Relaxed structures from a DFT study of interstitial N at the threading screw (c-type) dislocation in GaN (P63mc)

They can include metastable forms and reference structures, such as a clean host or a free molecule. Learned potentials proposed many of the starting structures, and made any amorphous part.

The defect in the dipole's cell (Ga336N337, charge -1), relaxed in r2SCAN:
673
Lattice="17.5781 -19.2567 2.5678 20.6375 19.2567 -2.5087 0 0 10.3674" pbc="T T T"
N 15.396 13.292 -1.394
N 16.967 10.536 -1.337
N 23.313 10.563 -1.301
N 24.903 13.322 -1.29
N 20.14 10.553 -1.242
N 18.561 13.308 -1.192
N 21.732 13.321 -1.161
N 20.146 16.077 -0.953
N 23.311 16.087 -0.991
Ga 13.744 8.711 -0.914
Ga 26.521 8.717 -0.883
Ga 15.348 11.456 -0.799
Ga 15.334 5.958 -0.653
Ga 24.906 5.992 -0.67
Ga 16.935 8.709 -0.68
Ga 23.323 8.729 -0.663
Ga 24.929 11.469 -0.729
Ga 20.129 8.72 -0.594
Ga 18.537 11.46 -0.618
Ga 21.732 11.469 -0.596
Ga 16.948 14.204 -0.579
Ga 18.529 5.969 -0.503
Ga 21.719 5.982 -0.505
Ga 20.137 14.21 -0.462
Ga 23.33 14.217 -0.509
N 4.259 3.245 -0.252
Ga 16.938 3.218 -0.32
Ga 20.124 3.229 -0.27
Ga 23.301 3.247 -0.334
Ga 18.551 16.954 -0.249
Ga 21.725 16.962 -0.228
Ga 12.193 0.462 0.025
Ga 15.372 0.468 -0.003
Ga 18.548 0.472 0.011
Ga 21.712 0.484 0.02
Ga 24.848 0.514 0.001
N 32.787 3.169 0.011
N 7.5 3.236 0.059
N 9.266 0.389 0.235
Ga 2.643 2.29 0.229
Ga 16.997 -2.287 0.327
Ga 23.377 -2.262 0.389
Ga 5.835 2.289 0.352
Ga 34.459 2.255 0.373
N 28.273 -3.147 0.493
Ga 13.819 -2.288 0.485
N 31.215 5.93 0.478
N 9.052 5.96 0.504
Ga 26.58 -2.218 0.631
Ga 31.21 2.11 0.66
N 29.548 3.136 0.679
N 10.617 8.717 0.698
N 29.655 8.713 0.739
Ga 24.982 -5.004 0.785
N 8.951 -3.155 0.778
N 10.737 3.222 0.811
Ga 32.856 4.973 0.845
N 7.434 -5.936 0.922
Ga 12.24 -5.033 0.91
Ga 10.634 -2.25 0.941
Ga 9.051 2.389 0.875
Ga 7.396 5.039 0.873
N 28.06 5.944 0.937
N 12.216 5.955 0.975
N 13.786 8.711 1.042
Ga 10.649 -7.785 1.143
Ga 26.57 -7.763 1.082
N 31.463 -3.2 1.141
N 26.486 8.721 1.073
Ga 28.162 -4.969 1.185
Ga 8.985 7.791 1.151
N 15.383 11.46 1.155
N 24.902 11.491 1.226
N 5.824 -3.172 1.317
N 26.418 3.218 1.35
Ga 29.699 4.961 1.319
N 15.36 5.93 1.304
N 24.875 5.973 1.284
N 16.954 8.699 1.274
N 23.303 8.728 1.291
N 18.55 11.469 1.335
Ga 29.739 -7.772 1.445
Ga 9.065 -4.995 1.365
N 13.789 3.144 1.444
Ga 10.579 5.033 1.394
N 21.709 5.957 1.449
N 20.128 8.713 1.359
N 21.723 11.483 1.358
N 16.978 14.229 1.375
N 23.316 14.249 1.446
Ga 7.48 -7.784 1.501
N 34.572 -3.186 1.507
Ga 29.869 -2.172 1.499
N 18.535 5.942 1.452
Ga 12.159 7.8 1.539
Ga 28.115 7.779 1.549
N 20.142 14.237 1.491
N 30.15 -0.203 1.635
N 16.953 3.173 1.637
N 23.287 3.197 1.621
Ga 13.749 10.555 1.647
Ga 31.346 -5.038 1.681
N 7.171 -0.378 1.664
N 20.123 3.188 1.685
Ga 26.525 10.554 1.719
N 18.558 16.994 1.705
N 21.726 17.001 1.727
Ga 5.883 -5.039 1.786
N 1.063 -0.413 1.848
N 4.184 -0.394 1.805
N 33.064 -0.393 1.83
N 27.871 0.343 1.763
Ga 26.501 5.072 1.826
Ga 15.338 7.794 1.843
Ga 15.355 13.285 1.836
Ga 7.404 -2.259 1.891
N 36.151 -0.418 1.907
Ga 28.012 2.276 1.87
Ga 13.742 5.035 1.873
Ga 24.919 7.817 1.853
Ga 16.941 10.542 1.893
Ga 23.33 10.562 1.93
Ga 24.933 13.312 1.938
N 12.243 0.293 1.98
N 15.396 0.397 1.953
N 18.558 0.422 1.966
N 21.717 0.432 1.976
N 24.861 0.424 1.963
Ga 18.533 7.8 2.001
Ga 21.727 7.811 2.005
Ga 20.135 10.552 1.989
Ga 18.541 13.293 2.038
Ga 32.968 -2.293 2.132
Ga 12.222 2.222 2.058
Ga 16.936 5.049 2.103
Ga 23.317 5.068 2.09
Ga 21.735 13.303 2.069
N 18.624 -16.02 2.247
Ga 4.262 -2.283 2.188
N 2.637 2.353 2.186
Ga 20.128 5.059 2.169
Ga 23.331 16.054 2.236
N 15.409 -16.031 2.299
N 17.001 -2.339 2.282
N 20.186 -2.327 2.267
N 23.379 -2.324 2.349
Ga 8.81 0.344 2.308
Ga 15.367 2.291 2.323
Ga 24.891 2.322 2.29
N 34.49 2.348 2.333
N 5.815 2.381 2.302
Ga 20.135 16.043 2.276
N 13.828 -2.364 2.436
Ga 18.542 2.304 2.403
Ga 21.719 2.314 2.403
N 17.005 -13.292 2.502
N 20.217 -13.282 2.51
N 18.602 -5.075 2.488
N 21.799 -5.066 2.538
N 29.156 0.297 2.454
N 18.607 -10.551 2.607
N 17.004 -7.82 2.633
N 20.207 -7.809 2.619
N 15.41 -5.087 2.587
N 26.591 -2.352 2.604
Ga 2.626 0.463 2.588
Ga 5.73 0.474 2.585
N 31.303 2.398 2.644
N 13.783 -13.311 2.655
N 23.429 -13.282 2.691
N 15.398 -10.564 2.686
N 21.815 -10.544 2.685
N 24.994 -5.059 2.741
Ga 16.985 -0.455 2.705
Ga 20.146 -0.446 2.709
Ga 23.301 -0.432 2.738
Ga 34.586 0.446 2.673
Ga 31.593 0.503 2.719
Ga 37.705 0.456 2.662
Ga 17.026 -16.974 2.795
N 13.806 -7.828 2.798
N 23.408 -7.801 2.757
Ga 13.835 -0.462 2.756
Ga 26.413 -0.447 2.785
N 8.967 2.271 2.83
N 7.426 5.065 2.827
N 32.86 5.082 2.801
N 12.192 -10.559 2.913
N 25.016 -10.541 2.918
N 12.228 -5.099 2.863
N 10.677 -2.426 2.901
N 26.601 -7.785 3.038
Ga 18.601 -3.205 2.982
Ga 21.782 -3.193 3.02
Ga 4.213 3.217 2.975
Ga 15.417 -14.235 3.123
Ga 18.611 -14.221 3.058
Ga 21.798 -14.216 3.146
N 10.607 -7.785 3.101
N 28.197 -5.036 3.143
Ga 15.433 -3.217 3.07
Ga 10.714 -0.54 3.111
N 9.032 7.775 3.11
Ga 17.014 -11.477 3.238
Ga 20.202 -11.465 3.24
Ga 17.019 -5.968 3.207
Ga 20.2 -5.954 3.186
Ga 24.969 -3.18 3.196
Ga 32.905 3.201 3.213
Ga 15.425 -8.733 3.344
Ga 18.61 -8.716 3.259
Ga 21.794 -8.705 3.325
Ga 23.382 -5.943 3.315
N 9.012 -5 3.326
Ga 7.382 3.185 3.272
N 29.634 4.991 3.276
Ga 13.821 -11.493 3.388
Ga 23.386 -11.46 3.403
N 29.782 -7.779 3.403
Ga 13.847 -5.987 3.386
Ga 12.298 -3.25 3.367
N 29.878 -2.379 3.435
N 10.625 4.977 3.356
Ga 24.976 -8.699 3.539
N 7.436 -7.765 3.458
N 12.201 7.762 3.497
N 28.068 7.775 3.507
Ga 12.233 -8.727 3.572
Ga 26.559 -5.931 3.606
N 31.401 -5.05 3.632
N 13.787 10.54 3.603
Ga 10.643 -11.504 3.683
Ga 10.654 -5.949 3.729
N 5.85 -4.987 3.745
Ga 28.172 -3.185 3.681
Ga 8.98 5.936 3.728
Ga 31.284 5.912 3.699
N 26.49 10.554 3.675
N 27.908 2.269 3.825
Ga 29.646 3.127 3.834
N 13.789 4.991 3.831
N 26.442 5.057 3.78
N 15.37 7.772 3.798
N 24.887 7.809 3.807
N 16.961 10.544 3.846
N 15.376 13.315 3.788
Ga 9.063 -8.715 3.904
Ga 28.149 -8.696 3.87
N 7.435 -2.176 3.85
Ga 10.571 8.714 3.925
N 20.136 10.557 3.942
N 23.311 10.565 3.883
N 24.901 13.322 3.894
Ga 29.737 -5.94 4.03
Ga 9.081 -3.175 3.983
N 12.236 2.178 4.004
Ga 10.563 3.144 4.004
N 23.288 5.046 4.044
N 18.544 7.787 3.954
N 21.716 7.801 3.958
Ga 29.702 8.698 3.965
N 18.549 13.317 3.992
N 21.726 13.324 4.023
Ga 7.48 -5.943 4.149
N 32.989 -2.262 4.083
N 4.265 -2.235 4.144
N 16.955 5.018 4.057
N 20.124 5.033 4.122
N 24.84 2.287 4.243
Ga 12.149 5.943 4.203
Ga 28.113 5.939 4.161
N 20.127 16.084 4.232
N 23.303 16.089 4.193
Ga 29.717 -0.64 4.255
N 15.37 2.249 4.277
Ga 13.745 8.713 4.269
Ga 26.524 8.713 4.299
Ga 31.348 -3.242 4.362
N 18.539 2.267 4.357
N 21.701 2.279 4.357
Ga 15.34 11.47 4.382
Ga 5.903 -3.183 4.542
N 2.663 0.503 4.54
N 5.86 0.537 4.517
Ga 15.335 5.959 4.53
Ga 24.908 5.993 4.514
Ga 16.933 8.714 4.503
Ga 23.323 8.73 4.521
Ga 24.928 11.468 4.454
N 31.34 0.412 4.647
N 34.529 0.487 4.628
N 37.699 0.494 4.615
Ga 26.473 3.267 4.577
Ga 20.128 8.723 4.59
Ga 18.533 11.466 4.565
Ga 21.73 11.472 4.588
Ga 16.934 14.216 4.604
Ga 34.523 -3.224 4.733
N 13.767 -0.512 4.713
N 16.96 -0.493 4.659
N 20.133 -0.483 4.663
N 23.28 -0.479 4.692
N 26.362 -0.482 4.732
Ga 13.734 3.206 4.666
Ga 18.528 5.971 4.681
Ga 21.719 5.983 4.678
Ga 20.13 14.214 4.721
Ga 23.327 14.218 4.675
N 17.034 -16.914 4.753
Ga 23.3 3.248 4.85
N 18.586 -3.23 4.937
Ga 7.512 -0.407 4.904
N 4.26 3.245 4.932
Ga 16.938 3.219 4.864
Ga 20.123 3.23 4.914
Ga 18.524 16.958 4.935
N 18.615 -14.171 5.012
N 15.383 -3.238 5.026
N 21.788 -3.223 4.977
Ga 4.27 -0.451 5.04
Ga 27.947 0.537 4.971
Ga 21.714 16.963 4.956
N 15.418 -14.175 5.078
N 21.809 -14.162 5.1
N 20.205 -5.964 5.141
Ga 1.075 -0.462 5.08
Ga 32.928 -0.506 5.076
Ga 36.11 -0.474 5.141
N 10.464 -0.409 5.09
N 17.01 -11.441 5.191
N 20.212 -11.435 5.194
N 18.608 -8.704 5.212
N 16.999 -5.972 5.161
N 24.995 -3.217 5.158
Ga 12.193 0.462 5.209
Ga 15.372 0.468 5.181
Ga 18.548 0.473 5.196
Ga 21.711 0.486 5.208
Ga 24.842 0.522 5.194
N 7.5 3.236 5.243
N 32.832 3.216 5.18
N 13.807 -11.447 5.343
N 15.403 -8.711 5.298
N 21.813 -8.701 5.28
N 13.791 -5.973 5.342
N 23.412 -5.961 5.272
N 12.163 -3.215 5.33
N 23.414 -11.443 5.358
N 9.265 0.389 5.42
Ga 2.644 2.29 5.414
Ga 15.442 -16.055 5.526
Ga 18.619 -16.046 5.476
N 12.196 -8.717 5.529
N 25.016 -8.709 5.497
Ga 16.996 -2.287 5.511
Ga 20.181 -2.279 5.495
Ga 5.835 2.289 5.537
N 10.604 -11.486 5.641
N 26.615 -5.948 5.566
Ga 23.367 -2.262 5.576
Ga 34.472 2.263 5.56
Ga 17.019 -13.302 5.731
Ga 20.201 -13.292 5.739
N 10.59 -5.948 5.689
Ga 18.603 -5.037 5.718
N 28.237 -3.166 5.651
Ga 13.818 -2.288 5.668
N 31.229 5.947 5.661
N 9.052 5.96 5.688
Ga 18.608 -10.544 5.838
N 28.197 -8.716 5.828
Ga 20.202 -7.786 5.85
Ga 15.419 -5.045 5.817
Ga 21.791 -5.027 5.768
Ga 26.552 -2.24 5.805
Ga 31.263 2.253 5.813
N 29.573 3.191 5.804
Ga 13.836 -13.307 5.879
Ga 23.381 -13.294 5.918
Ga 15.422 -10.554 5.915
Ga 21.795 -10.538 5.915
N 9.02 -8.716 5.861
Ga 17.014 -7.796 5.863
N 10.618 8.717 5.881
N 29.655 8.716 5.922
Ga 13.828 -7.804 6.027
Ga 23.389 -7.779 5.987
N 29.787 -5.941 5.987
Ga 24.974 -5.01 5.973
N 8.95 -3.155 5.963
N 10.737 3.221 5.995
Ga 32.875 5.003 6.038
Ga 12.233 -10.565 6.138
Ga 24.98 -10.542 6.146
N 7.433 -5.937 6.106
Ga 12.24 -5.033 6.094
Ga 10.633 -2.25 6.125
Ga 9.051 2.388 6.059
Ga 7.396 5.039 6.057
N 28.064 5.949 6.119
N 12.216 5.954 6.159
N 13.787 8.708 6.225
Ga 10.648 -7.786 6.327
Ga 26.567 -7.767 6.265
N 31.366 -3.142 6.31
Ga 8.986 7.791 6.335
N 26.486 8.722 6.255
N 15.389 11.45 6.335
Ga 28.148 -4.974 6.367
N 24.903 11.49 6.409
Ga 9.064 -4.996 6.549
N 5.821 -3.171 6.501
N 26.465 3.185 6.529
Ga 29.711 4.986 6.493
N 15.362 5.928 6.487
N 24.887 5.96 6.468
N 16.957 8.694 6.457
N 20.131 8.71 6.543
N 23.307 8.723 6.475
N 18.554 11.466 6.518
N 21.726 11.48 6.541
Ga 29.737 -7.77 6.629
N 13.791 3.143 6.627
Ga 10.58 5.032 6.577
N 18.539 5.939 6.635
N 21.715 5.952 6.633
N 16.987 14.224 6.558
N 23.318 14.248 6.629
Ga 7.48 -7.785 6.684
N 34.528 -3.167 6.69
Ga 29.724 -2.134 6.698
Ga 12.159 7.799 6.723
Ga 28.114 7.783 6.731
N 20.147 14.235 6.674
N 7.167 -0.377 6.848
N 16.957 3.171 6.821
N 23.309 3.189 6.806
Ga 13.753 10.551 6.83
Ga 31.319 -5.005 6.852
N 20.133 3.184 6.87
Ga 26.525 10.553 6.902
N 18.573 16.994 6.886
N 21.732 17.001 6.91
Ga 5.881 -5.039 6.97
N 1.041 -0.411 7.034
N 4.176 -0.393 6.989
N 32.906 -0.377 7.027
N 28.222 0.385 6.965
Ga 28.115 2.321 7.031
Ga 26.516 5.057 7.007
Ga 15.339 7.792 7.026
Ga 24.924 7.81 7.037
Ga 15.37 13.27 7.019
Ga 7.402 -2.259 7.075
N 36.09 -0.412 7.095
N 15.401 0.397 7.137
Ga 13.743 5.035 7.057
Ga 16.946 10.536 7.076
Ga 23.333 10.559 7.113
Ga 24.935 13.311 7.122
N 12.245 0.292 7.164
N 18.57 0.421 7.151
N 21.751 0.429 7.164
N 24.952 0.422 7.15
Ga 12.223 2.222 7.242
Ga 18.536 7.797 7.184
Ga 21.731 7.808 7.189
Ga 20.138 10.549 7.173
Ga 18.548 13.289 7.221
Ga 32.903 -2.289 7.318
N 29.501 -0.242 7.278
Ga 16.938 5.048 7.287
Ga 23.324 5.063 7.275
Ga 21.739 13.301 7.252
N 18.626 -16.019 7.431
Ga 4.257 -2.283 7.372
N 2.63 2.353 7.369
Ga 20.132 5.056 7.352
Ga 23.335 16.053 7.42
N 15.416 -16.027 7.484
N 17.006 -2.338 7.466
N 20.196 -2.326 7.451
N 23.402 -2.319 7.534
Ga 8.807 0.344 7.492
Ga 15.369 2.291 7.507
Ga 24.923 2.32 7.478
N 34.453 2.345 7.518
N 5.812 2.38 7.486
Ga 20.144 16.041 7.459
N 13.83 -2.364 7.62
Ga 18.548 2.303 7.587
Ga 21.734 2.313 7.588
N 17.009 -13.289 7.686
N 20.219 -13.281 7.694
N 18.606 -5.073 7.672
N 21.805 -5.061 7.722
N 13.795 -13.297 7.838
N 18.61 -10.549 7.791
N 17.007 -7.817 7.816
N 20.21 -7.806 7.803
N 15.412 -5.086 7.771
N 26.645 -2.331 7.779
Ga 2.614 0.462 7.771
Ga 5.725 0.474 7.768
Ga 31.367 0.546 7.809
Ga 37.671 0.454 7.844
N 31.231 2.437 7.795
N 23.43 -13.282 7.875
N 15.402 -10.558 7.869
N 21.817 -10.541 7.869
N 23.412 -7.794 7.942
N 25.008 -5.041 7.929
Ga 13.838 -0.461 7.94
Ga 16.992 -0.454 7.888
Ga 20.166 -0.444 7.892
Ga 23.355 -0.428 7.921
Ga 34.499 0.444 7.856
Ga 17.029 -16.973 7.981
N 13.808 -7.825 7.981
N 12.229 -5.098 8.046
Ga 26.569 -0.416 7.952
N 8.965 2.271 8.013
N 7.425 5.065 8.011
N 32.85 5.066 7.995
N 12.196 -10.552 8.095
N 25.017 -10.54 8.102
N 10.678 -2.425 8.084
Ga 18.614 -14.22 8.242
N 26.603 -7.782 8.222
Ga 18.607 -3.203 8.166
Ga 21.797 -3.186 8.205
Ga 4.209 3.216 8.158
Ga 15.422 -14.231 8.307
Ga 21.799 -14.215 8.33
N 10.608 -7.783 8.284
N 28.209 -5.038 8.33
Ga 15.436 -3.215 8.253
Ga 10.715 -0.539 8.293
N 9.032 7.776 8.293
Ga 17.017 -11.475 8.422
Ga 20.204 -11.463 8.425
Ga 18.612 -8.714 8.443
Ga 17.022 -5.966 8.39
Ga 20.205 -5.95 8.37
Ga 25.007 -3.154 8.382
Ga 32.864 3.178 8.419
Ga 15.427 -8.729 8.528
Ga 21.798 -8.701 8.509
Ga 23.392 -5.933 8.499
N 9.012 -5 8.51
Ga 7.381 3.184 8.455
N 10.624 4.977 8.539
N 29.626 5.013 8.464
Ga 13.826 -11.483 8.573
Ga 23.387 -11.459 8.587
N 7.436 -7.765 8.642
N 29.785 -7.784 8.587
Ga 13.849 -5.985 8.569
Ga 12.299 -3.248 8.55
Ga 24.978 -8.697 8.724
N 29.952 -2.43 8.672
N 12.2 7.761 8.681
N 28.065 7.784 8.689
Ga 12.236 -8.722 8.756
Ga 26.566 -5.928 8.792
N 31.421 -5.072 8.805
N 13.789 10.537 8.787
Ga 10.647 -11.492 8.866
Ga 10.654 -5.948 8.912
N 5.851 -4.987 8.928
Ga 28.221 -3.2 8.899
Ga 8.979 5.936 8.912
Ga 31.283 5.92 8.886
N 26.489 10.556 8.858
N 7.436 -2.176 9.034
N 27.92 2.284 8.978
N 13.788 4.991 9.014
N 26.44 5.055 8.96
N 15.37 7.77 8.982
N 24.887 7.809 8.99
Ga 9.063 -8.713 9.087
Ga 28.15 -8.696 9.054
Ga 29.611 3.188 9.089
N 18.546 7.783 9.138
N 21.717 7.799 9.142
Ga 10.571 8.714 9.108
Ga 29.701 8.701 9.149
Ga 29.753 -5.946 9.213
Ga 9.082 -3.174 9.166
N 12.236 2.178 9.188
Ga 10.563 3.144 9.187
N 16.954 5.017 9.241
N 23.288 5.044 9.227
Ga 7.481 -5.942 9.332
N 33.02 -2.269 9.264
N 4.268 -2.235 9.327
N 20.124 5.032 9.305
Ga 28.101 5.955 9.348
Ga 29.754 -0.64 9.368
N 24.843 2.286 9.427
Ga 12.149 5.942 9.386
N 15.37 2.248 9.46
N 18.539 2.267 9.541
N 21.702 2.278 9.54
Ga 31.41 -3.284 9.569
Ga 5.904 -3.183 9.726
N 31.39 0.409 9.723
N 2.666 0.504 9.722
N 5.861 0.537 9.7
N 16.96 -0.493 9.842
N 20.133 -0.484 9.845
N 34.546 0.488 9.799
N 37.706 0.495 9.795
Ga 13.733 3.205 9.85
Ga 26.478 3.263 9.763
N 17.018 -16.915 9.937
Ga 34.545 -3.23 9.918
N 13.768 -0.512 9.896
N 23.28 -0.48 9.869
N 26.36 -0.484 9.891
N 18.588 -3.23 10.121
Ga 7.513 -0.406 10.087
N 18.611 -14.173 10.196
N 15.384 -3.239 10.21
N 21.794 -3.222 10.161
Ga 4.272 -0.451 10.223
Ga 32.944 -0.502 10.233
Ga 27.976 0.497 10.15
N 15.41 -14.182 10.262
N 21.807 -14.163 10.284
N 17 -5.972 10.345
N 20.206 -5.964 10.324
N 25.017 -3.206 10.342
Ga 1.079 -0.461 10.261
Ga 36.119 -0.473 10.319
N 10.465 -0.409 10.273
N 17.008 -11.445 10.375
N 20.211 -11.435 10.378
N 18.608 -8.705 10.396
N 13.804 -11.453 10.528
N 23.414 -11.442 10.542
N 15.402 -8.713 10.482
N 21.815 -8.7 10.463
N 13.792 -5.974 10.526
N 23.417 -5.956 10.455
N 12.164 -3.215 10.514
Ga 15.42 -16.065 10.711
Ga 18.609 -16.05 10.66
N 12.197 -8.717 10.713
N 25.018 -8.706 10.681
Ga 20.184 -2.279 10.678
N 10.604 -11.482 10.825
N 26.625 -5.941 10.751
Ga 17.013 -13.307 10.915
Ga 20.198 -13.294 10.923
N 10.59 -5.947 10.872
Ga 18.604 -5.038 10.902
Ga 18.607 -10.546 11.021
N 9.02 -8.714 11.044
N 28.198 -8.716 11.011
Ga 17.014 -7.797 11.047
Ga 20.202 -7.786 11.033
Ga 15.42 -5.046 11.001
Ga 21.794 -5.026 10.95
Ga 13.829 -13.316 11.066
Ga 23.38 -13.295 11.101
Ga 15.42 -10.557 11.099
Ga 21.794 -10.538 11.098
Ga 13.828 -7.804 11.211
Ga 23.39 -7.777 11.17
N 29.8 -5.942 11.172
Ga 12.233 -10.564 11.323
Ga 24.98 -10.541 11.329
